Simulation summary

When orthorhombic VCrP (space group Ima2) is calculated with r2SCAN meta-GGA, the modulus of hydrostatic compression is 153 GPa.
We ran r2SCAN meta-GGA on CaAl4S7 (space group Pmn21) and found that its modulus of hydrostatic compression is 23.5 GPa.
When tetragonal TaPd₅Al₂ (space group I4/mmm) is calculated with r2SCAN meta-GGA, the modulus of hydrostatic compression is 197 GPa.
We ran r2SCAN+rVV10 on triclinic C₇H₁₄ClNO₆ (space group P1̄) and found that its modulus of hydrostatic compression is 12.1 GPa.
When rhombohedral barium zirconate (space group R3̄c) is calculated with r2SCAN meta-GGA, the modulus of hydrostatic compression is 160 GPa.
When monoclinic TlIn(CO₃)₂ (space group C2/c) is calculated with r2SCAN meta-GGA, the modulus of hydrostatic compression is 48.8 GPa.
When monoclinic ScIn₃S₆ (space group P2₁/m) is calculated with r2SCAN meta-GGA, the modulus of hydrostatic compression is 68.5 GPa.
When rhombohedral V₃Ru₄Ge (space group R3̄m) is calculated with r2SCAN meta-GGA, the modulus of hydrostatic compression is 249 GPa.
When Mg2SnS4 (space group Pnma) is calculated with r2SCAN meta-GGA, the modulus of hydrostatic compression is 54.4 GPa.
When hexagonal La₅Sn₃C (space group P6₃/mcm) is calculated with r2SCAN meta-GGA, the modulus of hydrostatic compression is 56.1 GPa.
We ran r2SCAN meta-GGA on VNi9Si2 (space group P4/mmm) and found that its modulus of hydrostatic compression is 239 GPa.
When monoclinic AgBSe₂ (space group Cc) is calculated with r2SCAN meta-GGA, the modulus of hydrostatic compression is 14.5 GPa.